Relaxed structures from a DFT study of F on N's site at the perfect basal screw dislocation in GaN (P63mc)

They can include metastable forms and reference structures, such as a clean host or a free molecule. Learned potentials proposed many of the starting structures, and made any amorphous part.

The defect in the dipole's cell (FGa288N287), relaxed in r2SCAN:
576
Lattice="16.6421 -15.5336 1.5917 16.5744 15.5336 -1.592 0 0 12.7345" pbc="T T T"
N 23.261 7.472 -0.656
Ga 23.259 5.519 -0.552
Ga 10.366 8.075 -0.636
N 12.207 7.445 -0.48
Ga 21.425 8.103 -0.5
N 21.431 10.055 -0.489
Ga 12.211 10.663 -0.504
N 21.422 4.886 -0.375
Ga 12.222 5.495 -0.417
N 17.739 7.459 -0.4
Ga 15.899 8.09 -0.399
N 15.899 10.041 -0.411
Ga 17.737 10.682 -0.4
N 15.909 4.863 -0.307
Ga 17.745 5.508 -0.312
N 17.731 12.633 -0.331
Ga 15.892 13.268 -0.317
N 12.208 2.262 -0.18
Ga 21.393 2.934 -0.184
N 17.734 2.275 -0.12
Ga 15.901 2.914 -0.137
N 15.934 -0.317 0.143
Ga 17.765 0.329 0.122
Ga 29.665 2.915 0.15
N 21.439 -0.325 0.223
Ga 12.243 0.317 0.185
N 3.852 2.274 0.199
N 17.771 -2.904 0.326
Ga 15.933 -2.267 0.303
Ga 23.24 0.362 0.311
N 12.246 -2.917 0.394
Ga 21.459 -2.271 0.422
N 10.431 -0.323 0.381
Ga 10.413 -2.267 0.537
Ga 23.306 -4.853 0.647
N 23.296 -2.898 0.621
N 25.968 2.202 0.583
Ga 7.61 2.9 0.556
N 7.613 4.848 0.604
N 10.402 -5.496 0.663
Ga 26.032 5.526 0.689
N 27.013 -5.507 0.921
Ga 6.698 -4.844 0.947
N 9.429 7.435 0.941
Ga 24.193 8.107 0.911
N 6.689 -2.888 0.968
Ga 27.02 -2.28 1.024
N 24.211 4.865 1.028
Ga 9.444 5.483 0.96
N 27.036 -0.345 1.14
N 20.498 7.468 1.109
Ga 13.137 8.081 1.118
N 13.139 10.03 1.094
Ga 20.502 10.685 1.119
N 28.855 -2.924 1.176
Ga 4.852 -2.268 1.173
N 9.393 2.247 1.244
Ga 24.2 2.899 1.157
N 13.151 4.856 1.199
Ga 20.498 5.519 1.214
N 14.977 7.451 1.193
Ga 18.659 8.097 1.185
N 18.662 10.048 1.185
Ga 14.976 10.673 1.182
Ga 6.643 0.349 1.315
N 18.662 4.873 1.291
Ga 14.986 5.5 1.27
N 14.976 12.623 1.261
Ga 18.657 13.269 1.268
N 4.835 -0.317 1.383
N 32.525 -0.314 1.422
Ga 28.836 0.321 1.374
N 20.456 2.275 1.439
Ga 13.141 2.909 1.403
Ga 1.139 0.33 1.462
N 14.975 2.27 1.471
Ga 18.641 2.923 1.461
N 14.948 -13.258 1.695
Ga 18.67 -12.612 1.738
N 18.682 -0.318 1.743
Ga 15.005 0.321 1.718
N 13.179 -0.322 1.792
Ga 20.506 0.338 1.765
N 28.812 2.264 1.771
Ga 4.791 2.924 1.83
N 18.693 -10.663 1.903
Ga 15.003 -10.033 1.916
N 15.011 -2.907 1.91
Ga 18.691 -2.267 1.912
N 13.169 -10.674 1.991
Ga 20.53 -10.024 1.991
N 15.004 -8.081 1.993
Ga 18.691 -7.441 2.005
N 18.695 -5.491 1.999
Ga 15.009 -4.856 1.996
N 20.528 -2.907 2.012
Ga 13.172 -2.27 1.959
N 24.28 -0.311 2.02
Ga 9.445 0.319 1.964
N 6.587 2.242 2.018
Ga 27.001 2.931 2.018
N 20.531 -8.076 2.089
Ga 13.166 -7.44 2.065
N 13.171 -5.492 2.081
Ga 20.536 -4.858 2.069
N 9.463 -2.901 2.171
Ga 24.245 -2.256 2.219
N 26.998 4.874 2.225
Ga 6.661 5.482 2.185
N 9.454 -8.06 2.263
Ga 24.234 -7.457 2.293
N 24.24 -5.502 2.257
Ga 9.471 -4.851 2.268
N 7.63 -5.474 2.523
Ga 26.078 -4.866 2.497
N 23.264 7.455 2.524
Ga 10.367 8.071 2.544
N 26.068 -2.916 2.572
Ga 7.639 -2.254 2.55
N 10.39 4.847 2.594
Ga 23.267 5.499 2.623
Ga 26.047 0.349 2.72
N 12.208 7.443 2.703
Ga 21.428 8.099 2.685
N 21.433 10.052 2.696
Ga 12.21 10.661 2.678
N 3.92 -2.897 2.766
Ga 29.78 -2.276 2.793
N 7.685 -0.309 2.758
N 23.19 2.245 2.849
Ga 10.381 2.904 2.835
N 21.427 4.879 2.806
Ga 12.223 5.493 2.766
N 17.738 7.459 2.785
Ga 15.899 8.089 2.785
N 15.902 10.039 2.772
Ga 17.74 10.68 2.785
N 29.787 -0.328 2.942
N 15.907 4.863 2.878
Ga 17.742 5.509 2.876
N 17.738 12.63 2.853
Ga 15.9 13.262 2.867
N 2.074 -0.313 3.029
Ga 3.899 0.34 3.022
Ga 31.61 0.32 3.037
N 12.209 2.262 3.006
Ga 21.397 2.927 2.986
N 17.724 2.274 3.075
Ga 15.895 2.914 3.052
N 17.742 -13.258 3.302
Ga 15.905 -12.618 3.298
N 15.928 -0.318 3.33
Ga 17.757 0.327 3.31
Ga 29.767 2.917 3.348
N 21.444 -0.324 3.402
Ga 12.244 0.317 3.37
N 3.857 2.275 3.38
N 15.934 -10.669 3.49
Ga 17.769 -10.027 3.501
N 17.768 -2.904 3.512
Ga 15.93 -2.267 3.488
Ga 23.254 0.346 3.477
N 21.461 -10.66 3.584
Ga 12.251 -10.021 3.609
N 17.769 -8.077 3.59
Ga 15.93 -7.441 3.582
N 15.933 -5.491 3.589
Ga 17.771 -4.854 3.582
N 12.248 -2.912 3.579
Ga 21.459 -2.274 3.602
N 10.431 -0.321 3.565
N 25.985 2.252 3.564
N 12.239 -8.072 3.667
Ga 21.463 -7.448 3.695
N 21.467 -5.496 3.676
Ga 12.246 -4.858 3.679
Ga 10.413 -2.265 3.722
Ga 7.608 2.901 3.74
Ga 10.399 -7.434 3.832
Ga 23.305 -4.857 3.825
N 23.296 -2.903 3.797
N 7.612 4.85 3.789
Ga 26.047 5.51 3.846
N 23.299 -8.098 3.862
N 10.406 -5.485 3.85
N 27.015 -5.513 4.098
Ga 6.697 -4.838 4.134
Ga 9.444 5.484 4.144
N 9.43 7.437 4.125
Ga 24.198 8.097 4.089
N 6.688 -2.884 4.154
Ga 27.02 -2.273 4.188
N 24.224 4.861 4.206
N 27.041 -0.327 4.301
Ga 24.226 2.906 4.298
N 20.5 7.464 4.292
Ga 13.137 8.077 4.3
N 13.142 10.025 4.274
Ga 20.503 10.683 4.304
N 28.853 -2.925 4.357
Ga 4.85 -2.267 4.359
N 9.392 2.248 4.428
N 13.151 4.857 4.385
Ga 20.503 5.514 4.397
N 14.977 7.449 4.378
Ga 18.661 8.095 4.37
N 18.663 10.047 4.371
Ga 14.979 10.669 4.365
N 14.982 12.618 4.443
Ga 28.852 0.312 4.543
Ga 6.642 0.35 4.5
N 18.667 4.871 4.474
Ga 14.986 5.499 4.456
Ga 18.655 13.268 4.456
N 4.832 -0.315 4.569
N 32.543 -0.322 4.61
Ga 1.153 0.327 4.648
N 20.474 2.273 4.619
Ga 13.141 2.91 4.59
Ga 18.651 2.92 4.644
N 14.975 2.271 4.661
N 15.015 -13.266 4.889
Ga 18.676 -12.612 4.916
N 18.687 -0.318 4.926
Ga 15.005 0.322 4.905
Ga 20.512 0.335 4.947
N 28.835 2.261 4.924
N 13.179 -0.321 4.979
Ga 4.788 2.923 5.016
N 18.695 -10.662 5.086
Ga 15.019 -10.026 5.098
N 15.011 -2.906 5.097
Ga 13.173 -2.269 5.144
Ga 18.692 -2.267 5.095
Ga 9.445 0.321 5.148
Ga 27.013 2.929 5.061
N 13.188 -10.67 5.169
Ga 20.532 -10.025 5.174
N 15.01 -8.077 5.177
Ga 13.171 -7.439 5.248
Ga 18.693 -7.44 5.188
N 18.696 -5.49 5.183
Ga 15.011 -4.855 5.181
N 20.528 -2.908 5.194
N 24.288 -0.322 5.193
N 6.585 2.243 5.203
N 20.532 -8.077 5.273
N 13.174 -5.492 5.265
Ga 20.536 -4.86 5.252
N 9.462 -8.074 5.438
N 24.238 -5.51 5.437
N 9.462 -2.899 5.356
Ga 24.245 -2.271 5.393
N 27.011 4.864 5.386
Ga 6.66 5.484 5.37
Ga 24.233 -7.463 5.474
Ga 9.471 -4.848 5.453
N 7.632 -5.482 5.704
Ga 26.075 -4.882 5.669
N 26.066 -2.935 5.731
Ga 7.639 -2.251 5.735
N 23.268 7.451 5.702
Ga 10.365 8.075 5.73
N 10.39 4.848 5.778
Ga 23.273 5.496 5.801
N 7.685 -0.307 5.942
Ga 26.06 0.322 5.876
N 12.207 7.447 5.887
Ga 21.431 8.096 5.868
N 21.434 10.049 5.88
Ga 12.22 10.647 5.862
N 3.919 -2.898 5.951
Ga 29.789 -2.284 5.97
N 23.209 2.237 6.018
Ga 10.379 2.905 6.019
N 21.435 4.875 5.986
Ga 12.222 5.495 5.951
N 17.739 7.456 5.969
Ga 15.899 8.088 5.97
N 15.899 10.038 5.959
Ga 17.737 10.68 5.97
N 17.731 12.631 6.039
N 29.802 -0.335 6.114
N 15.911 4.862 6.062
Ga 17.747 5.505 6.06
Ga 15.892 13.263 6.057
N 2.071 -0.315 6.222
Ga 3.897 0.34 6.211
Ga 31.623 0.315 6.217
N 12.206 2.263 6.19
Ga 15.906 2.913 6.239
Ga 21.414 2.924 6.168
N 17.743 2.275 6.265
N 17.77 -13.261 6.49
Ga 15.948 -12.616 6.488
N 15.936 -0.317 6.515
Ga 17.767 0.328 6.497
Ga 29.807 2.913 6.5
N 21.452 -0.327 6.583
Ga 12.242 0.318 6.555
Ga 23.26 0.335 6.646
N 3.855 2.275 6.571
N 26.003 2.253 6.597
N 15.941 -10.667 6.676
Ga 17.776 -10.024 6.687
N 17.773 -2.902 6.698
Ga 15.934 -2.266 6.673
N 10.43 -0.321 6.749
N 21.459 -10.66 6.769
Ga 12.263 -10.022 6.786
N 12.244 -8.075 6.848
N 17.772 -8.075 6.775
Ga 15.933 -7.44 6.768
N 15.935 -5.491 6.774
Ga 17.774 -4.853 6.768
N 12.247 -2.915 6.763
Ga 21.457 -2.277 6.783
Ga 21.461 -7.449 6.88
N 21.464 -5.497 6.861
Ga 12.246 -4.861 6.863
Ga 10.414 -2.265 6.906
Ga 7.607 2.901 6.925
N 23.299 -8.096 7.048
Ga 10.402 -7.443 7.011
N 10.405 -5.492 7.032
Ga 23.304 -4.87 7.005
N 23.292 -2.918 6.969
N 7.612 4.85 6.973
Ga 26.044 5.502 7.019
N 27.012 -5.503 7.285
Ga 6.699 -4.841 7.316
N 6.688 -2.887 7.337
Ga 27.039 -2.345 7.332
Ga 9.443 5.485 7.328
N 9.429 7.439 7.309
Ga 24.2 8.097 7.269
N 27.08 -0.406 7.408
N 24.227 4.857 7.382
N 28.871 -2.943 7.537
Ga 4.851 -2.267 7.543
Ga 24.241 2.906 7.468
N 20.501 7.461 7.473
Ga 13.137 8.078 7.488
N 13.138 10.025 7.466
Ga 20.502 10.684 7.486
N 9.391 2.248 7.612
N 13.151 4.858 7.567
Ga 14.987 5.499 7.639
Ga 20.508 5.51 7.58
N 14.977 7.449 7.562
Ga 18.662 8.095 7.553
N 18.663 10.046 7.554
Ga 14.974 10.672 7.551
N 14.967 12.623 7.631
Ga 18.654 13.269 7.639
Ga 28.871 0.288 7.71
Ga 6.642 0.351 7.684
N 18.674 4.868 7.657
N 4.834 -0.317 7.754
N 32.525 -0.319 7.808
Ga 1.139 0.327 7.84
N 14.975 2.27 7.841
N 20.521 2.278 7.818
Ga 13.141 2.91 7.772
Ga 18.681 2.918 7.835
Ga 27.149 2.937 7.979
N 15.04 -13.271 8.061
Ga 18.674 -12.614 8.114
N 18.704 -0.313 8.112
Ga 15.006 0.322 8.088
Ga 20.535 0.338 8.14
N 28.892 2.235 8.064
N 13.18 -0.321 8.161
Ga 4.79 2.924 8.202
N 18.693 -10.664 8.275
Ga 15.021 -10.027 8.285
N 15.011 -2.908 8.28
Ga 13.173 -2.27 8.328
Ga 18.699 -2.264 8.281
Ga 9.445 0.32 8.332
N 13.187 -10.677 8.351
Ga 20.531 -10.025 8.361
N 15.01 -8.079 8.36
Ga 13.17 -7.446 8.434
Ga 18.694 -7.439 8.374
N 13.173 -5.498 8.45
N 18.699 -5.488 8.368
Ga 15.011 -4.857 8.365
Ga 20.54 -4.854 8.439
N 20.538 -2.9 8.384
N 24.266 -0.361 8.377
N 6.586 2.242 8.388
N 20.531 -8.077 8.458
N 9.463 -2.901 8.539
N 9.466 -8.087 8.619
N 24.24 -5.497 8.626
Ga 9.473 -4.85 8.635
Ga 24.213 -2.309 8.576
N 26.992 4.784 8.56
Ga 6.661 5.484 8.554
Ga 24.234 -7.456 8.661
N 7.636 -5.483 8.884
Ga 26.079 -4.866 8.864
N 26.074 -2.898 8.926
Ga 7.639 -2.253 8.919
N 23.265 7.465 8.875
Ga 10.364 8.077 8.915
Ga 26.083 -0.033 8.978
N 10.389 4.848 8.961
Ga 23.268 5.511 8.983
Ga 21.429 8.101 9.048
Ga 12.21 10.658 9.049
N 3.918 -2.898 9.133
N 7.685 -0.309 9.126
Ga 12.221 5.495 9.134
N 12.205 7.446 9.072
N 15.898 10.041 9.142
N 21.433 10.053 9.062
Ga 29.77 -2.279 9.165
F 26.244 1.845 9.219
Ga 10.379 2.905 9.202
N 15.911 4.863 9.244
N 21.439 4.874 9.167
Ga 17.747 5.506 9.24
N 17.739 7.457 9.151
Ga 15.899 8.089 9.153
Ga 17.737 10.681 9.153
N 17.728 12.632 9.221
Ga 15.889 13.268 9.237
N 29.752 -0.326 9.323
N 23.353 2.285 9.26
N 2.07 -0.315 9.405
Ga 3.895 0.339 9.394
Ga 31.582 0.322 9.414
N 12.207 2.262 9.372
N 17.738 2.274 9.436
Ga 15.905 2.913 9.416
Ga 21.492 2.925 9.366
N 17.746 -13.26 9.684
Ga 15.912 -12.622 9.697
N 15.937 -0.317 9.695
Ga 12.243 0.317 9.737
Ga 17.768 0.328 9.676
N 21.49 -0.302 9.772
N 3.852 2.274 9.754
Ga 29.679 2.91 9.753
N 15.932 -10.672 9.866
Ga 17.769 -10.028 9.874
N 12.246 -2.915 9.945
N 17.773 -2.902 9.879
Ga 15.934 -2.267 9.855
N 10.431 -0.322 9.932
Ga 23.318 0.378 9.869
N 21.46 -10.66 9.954
Ga 12.253 -10.037 9.977
N 12.235 -8.091 10.031
N 17.769 -8.077 9.958
Ga 15.93 -7.442 9.954
N 15.935 -5.492 9.958
N 21.468 -5.496 10.045
Ga 12.244 -4.861 10.046
Ga 17.774 -4.852 9.951
Ga 21.47 -2.257 9.974
Ga 21.462 -7.448 10.064
Ga 10.413 -2.266 10.09
Ga 7.608 2.901 10.108
N 23.3 -8.095 10.232
Ga 10.398 -7.444 10.196
N 10.405 -5.494 10.213
Ga 23.305 -4.862 10.203
N 23.3 -2.908 10.178
N 7.612 4.85 10.156
Ga 26.028 5.479 10.231
N 27.009 -5.502 10.472
Ga 6.7 -4.846 10.5
N 6.689 -2.89 10.52
Ga 9.444 5.485 10.512
N 9.43 7.438 10.493
Ga 24.199 8.083 10.454
Ga 27.018 -2.301 10.594
N 24.181 4.936 10.569
N 13.137 10.029 10.646
N 28.848 -2.926 10.731
Ga 4.852 -2.269 10.725
N 26.981 -0.338 10.681
N 13.151 4.857 10.75
N 14.976 7.451 10.744
N 20.502 7.465 10.655
Ga 13.136 8.081 10.67
Ga 18.662 8.095 10.735
N 18.662 10.047 10.736
Ga 14.973 10.676 10.733
Ga 20.501 10.685 10.669
N 9.392 2.248 10.795
Ga 24.327 2.961 10.825
N 18.67 4.872 10.839
Ga 14.986 5.5 10.821
Ga 20.508 5.513 10.759
N 14.966 12.628 10.812
Ga 18.654 13.27 10.82
N 4.835 -0.317 10.936
Ga 6.643 0.35 10.867
Ga 28.782 0.344 10.917
N 32.521 -0.316 10.983
Ga 1.135 0.329 11.018
N 14.975 2.27 11.021
N 20.496 2.281 10.972
Ga 13.141 2.91 10.954
Ga 18.668 2.921 11.002
N 14.956 -13.262 11.268
Ga 18.67 -12.613 11.297
N 13.18 -0.322 11.343
N 18.7 -0.313 11.29
Ga 15.005 0.322 11.269
Ga 20.53 0.344 11.312
N 28.627 2.289 11.296
Ga 4.79 2.924 11.384
N 13.163 -10.677 11.549
N 18.693 -10.663 11.458
Ga 15.002 -10.035 11.471
Ga 20.53 -10.024 11.545
N 15.003 -8.083 11.543
Ga 15.009 -4.858 11.547
N 15.01 -2.908 11.462
Ga 13.172 -2.271 11.511
Ga 18.698 -2.264 11.463
Ga 9.445 0.32 11.515
N 20.531 -8.076 11.642
Ga 13.164 -7.446 11.618
Ga 18.692 -7.44 11.557
N 13.171 -5.498 11.63
N 18.698 -5.489 11.55
Ga 20.538 -4.854 11.619
N 20.535 -2.902 11.56
N 24.276 -0.304 11.59
N 6.587 2.242 11.571
Ga 26.691 2.978 11.619
N 9.463 -2.904 11.722
Ga 6.661 5.483 11.738
N 9.468 -8.092 11.793
Ga 24.233 -7.458 11.846
N 24.238 -5.504 11.813
Ga 9.47 -4.854 11.819
Ga 24.242 -2.255 11.778
N 26.98 4.918 11.81
N 7.634 -5.49 12.07
Ga 26.074 -4.871 12.054
N 26.062 -2.921 12.134
Ga 7.639 -2.254 12.101
N 10.391 4.847 12.144
N 3.918 -2.896 12.316
Ga 29.771 -2.263 12.345
N 7.686 -0.31 12.308
Ga 26.028 0.339 12.327
N 23.162 2.249 12.441
Ga 10.381 2.904 12.385
N 29.753 -0.308 12.483
N 2.07 -0.313 12.582
Ga 3.896 0.339 12.574
Ga 31.583 0.328 12.585
N 17.736 -13.258 12.861
Ga 15.9 -12.619 12.867
N 15.93 -10.67 13.045
N 21.46 -10.66 13.137
Ga 17.766 -10.027 13.054
N 17.767 -8.077 13.141
Ga 15.927 -7.444 13.135
N 15.933 -5.493 13.14
Ga 17.772 -4.854 13.133
Ga 12.232 -10.026 13.171
N 12.239 -8.073 13.217
Ga 21.463 -7.446 13.247
N 21.468 -5.493 13.227
Ga 12.242 -4.864 13.229
N 23.299 -8.097 13.416
Ga 10.394 -7.451 13.378
